Simulation summary

Cl–H bond scission in adsorbed HCl on Mo(110) with a Cl precoverage of 5.3 × 10^14 cm⁻², 1.12 nm² cell | harmonic transition-state theory on r²SCAN+rVV10//rev-vdW-DF2 (remark: the same calculation in rev-vdW-DF2 missed its lab check on clean surfaces' barriers; an adsorbed state may be short-lived; the saddle is mainly another motion than the bond's breaking) | log10 of the forward rate constant in s⁻¹ (200 °C): 11.8 | log10 of the forward rate constant in s⁻¹ (300 °C): 12.1 | log10 of the forward rate constant in s⁻¹ (400 °C): 12.4
the reaction Ru(PhEt)(chd)* → Ru(cyclo[CH2CHCHCHCHCH])(PhEt)* + H* on Ru(0001) precovered with 0.6 PhEt per nm², 1.59 nm² cell, PhEt: ethylbenzene, chd: 1,3-cyclohexadiene | harmonic transition-state theory on rev-vdW-DF2 (remark: this method missed its lab check on clean surfaces' barriers; may be too fast, as any rise to the separated fragments isn't counted) | log10 of the forward rate constant in s⁻¹ (200 °C): 2.9 | log10 of the forward rate constant in s⁻¹ (300 °C): 4.7 | log10 of the forward rate constant in s⁻¹ (400 °C): 5.9
CH3CH(CH3)OH(ads) → CH3CH(CH2)OH(ads) + H(ads) on the Rh(111) surface | harmonic transition-state theory on rev-vdW-DF2 (remark: this method missed its lab check on barriers) | log10 of the forward rate constant in s⁻¹ (200 °C): 6.4 | log10 of the forward rate constant in s⁻¹ (300 °C): 7.4 | log10 of the forward rate constant in s⁻¹ (400 °C): 8.1 | log10 of the backward rate constant in s⁻¹ (300 °C, per site at unit coverages): 7.2 | log10 of the reaction probability per collision from the gas (300 °C): -2.3
the reaction CH3OH* → CH3O* + H* on Al/Ni-terminated NiAl(110) | harmonic transition-state theory on RPBE//rev-vdW-DF2 | log10 of the forward rate constant in s⁻¹ (200 °C): 7.3 | log10 of the forward rate constant in s⁻¹ (300 °C): 8.2 | log10 of the forward rate constant in s⁻¹ (400 °C): 8.8 | log10 of the backward rate constant in s⁻¹ (300 °C, per site at unit coverages): 5.4 | log10 of the reaction probability per collision from the gas (300 °C): -6.3
reaction CHNH* → CH* + NH* on Mo/Si-terminated tetragonal MoSi2(110) | harmonic transition-state theory on RPBE//rev-vdW-DF2 | log10 of the forward rate constant in s⁻¹ (200 °C): 1.3 | log10 of the forward rate constant in s⁻¹ (300 °C): 3.5 | log10 of the forward rate constant in s⁻¹ (400 °C): 5.0 | log10 of the backward rate constant in s⁻¹ (300 °C, per site at unit coverages): -6.1
CH3OH(ads) → CH3(ads) + OH(ads) on NiSi2(111) with Si termination | harmonic transition-state theory on rev-vdW-DF2 (remark: this method missed its lab check on barriers) | log10 of the forward rate constant in s⁻¹ (200 °C): 5.7 | log10 of the forward rate constant in s⁻¹ (300 °C): 7.2 | log10 of the forward rate constant in s⁻¹ (400 °C): 8.2 | log10 of the backward rate constant in s⁻¹ (300 °C, per site at unit coverages): -11.9 | log10 of the reaction probability per collision from the gas (300 °C): -5.1
reaction Ni(iPr-dad)2* + O* → Ni(CH3CH(CH3)NCHCHNC(CH3)CH3)(iPr-dad)* + OH* on Ni(111), iPr-dad: 1,4-diisopropyl-1,4-diazabutadiene | harmonic transition-state theory on RPBE//rev-vdW-DF2 (remark: a lower minimum lies just before the saddle) | log10 of the forward rate constant in s⁻¹ (200 °C, per site at unit coverages): 2.2 | log10 of the forward rate constant in s⁻¹ (300 °C, per site at unit coverages): 3.8 | log10 of the forward rate constant in s⁻¹ (400 °C, per site at unit coverages): 4.9
elementary step CO2* + * → CO* + O* on Al3Ta(110) with Al termination | harmonic transition-state theory on rev-vdW-DF2 (remark: this method missed its lab check on barriers; the saddle has no imaginary mode on a rigid slab) | log10 of the forward rate constant in s⁻¹ (200 °C): 11.4 | log10 of the forward rate constant in s⁻¹ (300 °C): 11.6 | log10 of the forward rate constant in s⁻¹ (400 °C): 11.8 | log10 of the reaction probability per collision from the gas (300 °C): 0.0
elementary step CH3CHO* + * → CH3CO* + H* on CoSi2(111) with Si termination | harmonic transition-state theory on rev-vdW-DF2 (remark: this method missed its lab check on barriers) | log10 of the forward rate constant in s⁻¹ (200 °C): 7.3 | log10 of the forward rate constant in s⁻¹ (300 °C): 8.3 | log10 of the forward rate constant in s⁻¹ (400 °C): 9.0 | log10 of the backward rate constant in s⁻¹ (300 °C, per site at unit coverages): 5.1 | log10 of the reaction probability per collision from the gas (300 °C): -1.2
elementary step HCHO* → HCO* + H* on the Si-terminated (011) surface of MnP-type RhSi (axes b < a < c) | harmonic transition-state theory on r²SCAN+rVV10//rev-vdW-DF2 (remark: the same calculation in rev-vdW-DF2 missed its lab check on barriers) | log10 of the forward rate constant in s⁻¹ (200 °C): 3.8 | log10 of the forward rate constant in s⁻¹ (300 °C): 5.4 | log10 of the forward rate constant in s⁻¹ (400 °C): 6.5 | log10 of the backward rate constant in s⁻¹ (300 °C, per site at unit coverages): 8.4 | log10 of the reaction probability per collision from the gas (300 °C): 0.0
dissociation of adsorbed cyclo[CH(SiH3)CHCHCHCH] into cyclo[CH(SiH2)CHCHCHCH]* and H* on Co/Si-terminated CoSi(100) | harmonic transition-state theory on rev-vdW-DF2 (remark: this method missed its lab check on barriers; the barrier may be too low, as DFT didn't follow the whole path; it probably has a faster way to split) | log10 of the forward rate constant in s⁻¹ (200 °C): 12.1 | log10 of the forward rate constant in s⁻¹ (300 °C): 12.4 | log10 of the forward rate constant in s⁻¹ (400 °C): 12.5 | log10 of the backward rate constant in s⁻¹ (300 °C, per site at unit coverages): 7.3 | log10 of the reaction probability per collision from the gas (300 °C): 0.0
elementary step cyclo[C(CH3)CH2CH2CH2CH]* → cyclo[C(CH3)CH2CH2CHCH]* + H* on the Ir(211) surface | harmonic transition-state theory on optB88-vdW//rev-vdW-DF2 (remark: the same calculation in rev-vdW-DF2 missed its lab check on barriers) | log10 of the forward rate constant in s⁻¹ (200 °C): 10.5 | log10 of the forward rate constant in s⁻¹ (300 °C): 11.0 | log10 of the forward rate constant in s⁻¹ (400 °C): 11.3 | log10 of the backward rate constant in s⁻¹ (300 °C, per site at unit coverages): 4.6 | log10 of the reaction probability per collision from the gas (300 °C): 0.0
MoO(NH)Cl3(a) + H(a) → MoO(NH)Cl2(a) + HCl(a) step on a β-Mo2N(001) slab with both Mo and N in the terminating layer | harmonic transition-state theory on r²SCAN+rVV10//rev-vdW-DF2 (remark: the same calculation in rev-vdW-DF2 missed its lab check on barriers; a much lower path may exist; only an estimate, as no saddle converged) | log10 of the forward rate constant in s⁻¹ (200 °C, per site at unit coverages): -6.4 | log10 of the forward rate constant in s⁻¹ (300 °C, per site at unit coverages): -2.9 | log10 of the forward rate constant in s⁻¹ (400 °C, per site at unit coverages): -0.4
the reaction Al(N(CH3)2)3Br* → Al(N(CH3)2)2Br* + N(CH3)2* on Al-terminated γ-TiAl(110) | harmonic transition-state theory on optB88-vdW//rev-vdW-DF2 (remark: the same calculation in rev-vdW-DF2 missed its lab check on barriers) | log10 of the forward rate constant in s⁻¹ (200 °C): 6.9 | log10 of the forward rate constant in s⁻¹ (300 °C): 8.0 | log10 of the forward rate constant in s⁻¹ (400 °C): 8.8 | log10 of the backward rate constant in s⁻¹ (300 °C, per site at unit coverages): 2.7
reaction TiCpCl3* + Al(CH3)3* → Al(CH3)3Cl* + TiCpCl2* on Al-terminated Al3Ti(110) | harmonic transition-state theory on RPBE//rev-vdW-DF2 (remark: only an estimate, as no saddle converged) | log10 of the forward rate constant in s⁻¹ (200 °C, per site at unit coverages): 2.0 | log10 of the forward rate constant in s⁻¹ (300 °C, per site at unit coverages): 3.9 | log10 of the forward rate constant in s⁻¹ (400 °C, per site at unit coverages): 5.2 | log10 of the backward rate constant in s⁻¹ (300 °C, per site at unit coverages): 0.6
CH3Cl(ads) → CH3(ads) + Cl(ads) on Si-terminated tetragonal WSi2(112) | harmonic transition-state theory on rev-vdW-DF2 (remark: this method missed its lab check on barriers) | log10 of the forward rate constant in s⁻¹ (200 °C): 6.1 | log10 of the forward rate constant in s⁻¹ (300 °C): 7.1 | log10 of the forward rate constant in s⁻¹ (400 °C): 7.8 | log10 of the backward rate constant in s⁻¹ (300 °C, per site at unit coverages): -13.5 | log10 of the reaction probability per collision from the gas (300 °C): -4.4
CHCHCCHCHC(ads) → CCHCHCCHC(ads) + H(ads) on the Co(0001) surface | harmonic transition-state theory on rev-vdW-DF2 (remark: this method missed its lab check on barriers) | log10 of the forward rate constant in s⁻¹ (200 °C): 9.0 | log10 of the forward rate constant in s⁻¹ (300 °C): 9.8 | log10 of the forward rate constant in s⁻¹ (400 °C): 10.3 | log10 of the backward rate constant in s⁻¹ (300 °C, per site at unit coverages): 9.0
the reaction SiI(CH3)3* → SiI(CH3)2* + CH3* on Cu(111) | harmonic transition-state theory on RPBE//rev-vdW-DF2 (remark: only an estimate, as no saddle converged; the reactant is unbound in this method, so this means little) | log10 of the forward rate constant in s⁻¹ (200 °C): -4.3 | log10 of the forward rate constant in s⁻¹ (300 °C): -1.6 | log10 of the forward rate constant in s⁻¹ (400 °C): 0.4
reaction SiBr* + H* → HBr* + Si* on Si/Ti-terminated C54-TiSi2(131) (axes a < b < c) | harmonic transition-state theory on optB88-vdW//rev-vdW-DF2 (remark: the same calculation in rev-vdW-DF2 missed its lab check on barriers; a lower minimum lies just before the saddle; the saddle is mainly another motion than the bond's breaking) | log10 of the forward rate constant in s⁻¹ (200 °C, per site at unit coverages): 5.0 | log10 of the forward rate constant in s⁻¹ (300 °C, per site at unit coverages): 6.7 | log10 of the forward rate constant in s⁻¹ (400 °C, per site at unit coverages): 7.8
the reaction RuI3* → RuI2* + I* on Ru/Si-terminated CsCl-type RuSi(110) | harmonic transition-state theory on RPBE//rev-vdW-DF2 | log10 of the forward rate constant in s⁻¹ (200 °C): 11.0 | log10 of the forward rate constant in s⁻¹ (300 °C): 11.3 | log10 of the forward rate constant in s⁻¹ (400 °C): 11.4 | log10 of the backward rate constant in s⁻¹ (300 °C, per site at unit coverages): 9.5
SiCl2CH3(ads) → SiClCH3(ads) + Cl(ads) on the W(110) surface | harmonic transition-state theory on r²SCAN+rVV10//rev-vdW-DF2 (remark: the same calculation in rev-vdW-DF2 missed its lab check on barriers; further bonds break past the saddle) | log10 of the forward rate constant in s⁻¹ (200 °C): 12.2 | log10 of the forward rate constant in s⁻¹ (300 °C): 12.3 | log10 of the forward rate constant in s⁻¹ (400 °C): 12.4 | log10 of the backward rate constant in s⁻¹ (300 °C, per site at unit coverages): 7.2